monoclinic C5NbZr5 in C2/m; HSE06; DOS near E_F (about ±0.4 eV): 0.258 states/eV per atom
trigonal NScSnTi in P-3m1; r²SCAN; DOS near E_F (about ±0.4 eV): 0.478 states/eV per atom
Ti4NbAl11 in P4mm; vdW-DF; DOS near E_F (about ±0.4 eV): 0.429 states/eV per atom
Sc2WRh9 in P4/mmm, Cd substituting for Sc, 1 in 8; r2SCAN+SOC; DOS near E_F (about ±0.4 eV): 0.809 states/eV per atom
L12 Pt3Ti, Re atom occupying a Pt lattice site, 1 in 24; r²SCAN; DOS near E_F (about ±0.4 eV): 0.454 states/eV per atom
SmNi4Sn2 in I4/mcm; HSE06; DOS near E_F (about ±0.4 eV): 0.620 states/eV per atom; spin polarisation of the electronic states near the Fermi level: 32.24 %; maximum local spin moment: 5.792 μ_B
tetragonal Ba2FeNbO6 in P4/mmm, neutral Fe on the Nb site, 40-atom cell; r²SCAN (remark: not the ground state); DOS near E_F (about ±0.4 eV): 0.043 states/eV per atom; spin polarisation of the electronic states near the Fermi level: 39.14 %; net magnetic moment of the simulation cell (spin only): 23 μ_B; maximum local spin moment: 4.054 μ_B
trigonal AlC2N2Nb3 in P3m1, neutral C-site vacancy (site 1 of 2), 32-atom cell; HSE12; DOS near E_F (about ±0.4 eV): 0.252 states/eV per atom
orthorhombic Pt2Si3W in Pmc21; LDA; DOS near E_F (about ±0.4 eV): 0.218 states/eV per atom
cubic Pd13Te3 in Fd-3m, Pb atom occupying a Pd lattice site (next to 10 Pd and 4 Te), 1 in 26; HSE06; DOS near E_F (about ±0.4 eV): 0.429 states/eV per atom
orthorhombic Cu4Ge4Sc3 in Immm, Li atom occupying a Cu lattice site, 12.5% Li; HISS; DOS near E_F (about ±0.4 eV): 0.173 states/eV per atom
rhombohedral O6ScTi2V in R3, neutral Ti on the Sc site, 40-atom cell; GGA-PBEsol; DOS near E_F (about ±0.4 eV): 0.456 states/eV per atom; spin polarisation of the electronic states near the Fermi level: -6.54 %; net magnetic moment of the simulation cell (spin only): 6.942 μ_B; maximum local spin moment: 1.706 μ_B
Ca3TaNb3N8 in R-3m; r2SCAN+SOC; DOS near E_F (about ±0.4 eV): 0.243 states/eV per atom
tetragonal Ca5Mg4Y in P4/mmm, neutral Ca on the Mg site (site 1 of 2), 40-atom cell; HSE06; DOS near E_F (about ±0.4 eV): 0.877 states/eV per atom
monoclinic Si8Ta2Ti3Zr3 in Pm, neutral Zr-site vacancy (site 1 of 3), 32-atom cell; r²SCAN; DOS near E_F (about ±0.4 eV): 0.410 states/eV per atom
hexagonal Rh3W in P63/mmc, Ag atom occupying a W lattice site, 1 in 6; MS1; DOS near E_F (about ±0.4 eV): 0.762 states/eV per atom
Ta3WTi2C6 in P-1, neutral Ta-on-Ti antisite, 24-atom cell; HSE03+SOC; DOS near E_F (about ±0.4 eV): 0.258 states/eV per atom
tetragonal BaPt4Si4 in I4/m; vdW-DF; DOS near E_F (about ±0.4 eV): 0.284 states/eV per atom
orthorhombic Co5Fe2Si in Pbam, neutral Si on the Fe site, 32-atom cell; HISS; DOS near E_F (about ±0.4 eV): 0.245 states/eV per atom; spin polarisation of the electronic states near the Fermi level: -11.04 %; net magnetic moment of the simulation cell (spin only): 54.43 μ_B; maximum local spin moment: 3.370 μ_B
tetragonal La2OSn2Y2 in I4/mmm, neutral O self-interstitial, 35-atom cell; GGA-PBEsol; DOS near E_F (about ±0.4 eV): 0.691 states/eV per atom
NbVMo6 in P4/mmm, W substituting for Mo (site 2 of 3), 1 in 24; GGA-PBEsol; DOS near E_F (about ±0.4 eV): 0.545 states/eV per atom
cubic RuV7 in Im-3m; optB88-vdW; DOS near E_F (about ±0.4 eV): 1.333 states/eV per atom
LiSr3IrO6 in R-3c, Fe substituting for Ir, 1 in 4; r²SCAN; DOS near E_F (about ±0.4 eV): 0.276 states/eV per atom; spin polarisation of the electronic states near the Fermi level: -95.97 %; net magnetic moment of the simulation cell (spin only): 9 μ_B; maximum local spin moment: 2.442 μ_B
triclinic Pd13Pt2 in P-1, neutral Pd-site vacancy (site 6 of 7), 30-atom cell; LDA; DOS near E_F (about ±0.4 eV): 1.703 states/eV per atom